1. CABB double perovskite: DD-RSH-CAM with spin-orbit coupling calculated band gap 2.71 eV; vs experimental value: band gap = 1.96 eV (indirect)